DFT results

| formula | symmetry | system | functional | remark | result | experiment |
|---|---|---|---|---|---|---|
| trigonal RbKAgRhH₆ | P3m1 | - | PET-OMAD-S (machine-learned potential) | - | lowest ω_opt(Γ) (< 0 if imaginary) 24.51 cm^-1 | - |
| tetragonal CaZr₂Ir₂ | I4/mmm | +3% biaxial strain in the (001) plane, other dimensions held | HSE06 hybrid DFT | - | lowest ω_opt(Γ) (< 0 if imaginary) 95.78 cm^-1 | - |
| monoclinic SnHfSi₂O₇ | C2 | - | r2SCAN meta-GGA | - | lowest ω_opt(Γ) (< 0 if imaginary) 45.11 cm^-1; ⟨ε∞⟩ 3.822; static refractive index n(0) averaged over directions 1.955 | - |
| rhombohedral strontium hexafluoroplumbate | R3̄ | on the lattice of SrSnF6 | SevenNet-l3i5 (machine-learned potential) | - | lowest ω_opt(Γ) (< 0 if imaginary) 75.14 cm^-1 | - |
| NaHS | P21/m | - | PET-MAD-S 1.6+D3(BJ) (machine-learned potential) | - | lowest ω_opt(Γ) (< 0 if imaginary) 79.53 cm^-1 | - |
| cubic BAs | F-43m | +1.8% shear strain between [110] and [001] | r2SCAN meta-GGA | - | lowest ω_opt(Γ) (< 0 if imaginary) 690.0 cm^-1; mean κ_lat (T = 300 K) 1388 W/m·K; κl,avg (300 K, no isotope scattering) 1628 W/m·K | unstrained BAs (zincblende, F-43m): thermal conductivity = 1300 W/(m K) (single crystal, 298 K) |
| trigonal BaIrGeO₆ | P312 | - | DFT (PBEsol) | not the ground state; doubtful | lowest ω_opt(Γ) (< 0 if imaginary) 85.37 cm^-1 | - |
| V3In | Pm-3n | at 6 GPa | DFT (PBEsol) | - | lowest ω_opt(Γ) (< 0 if imaginary) 84.26 cm^-1 | - |
| orthorhombic Mg₃Hf₂TiIr₃Ga₃ | Imm2 | +2.4% biaxial strain in the (001) plane | DFT (PBEsol) | - | lowest ω_opt(Γ) (< 0 if imaginary) 51.74 cm^-1 | - |
| PtGe2 | Fm-3m | - | optB86b-vdW | - | lowest ω_opt(Γ) (< 0 if imaginary) 158.5 cm^-1 | - |
| orthorhombic MgCuO₂ | Cmme | -1.5% uniaxial strain along [010] | SevenNet-0 (machine-learned potential) | - | lowest ω_opt(Γ) (< 0 if imaginary) 112.1 cm^-1 | - |
| trigonal PbGe₄C | P3m1 | on the lattice of SnGe4C | r2SCAN meta-GGA | - | lowest ω_opt(Γ) (< 0 if imaginary) 32.44 cm^-1 | - |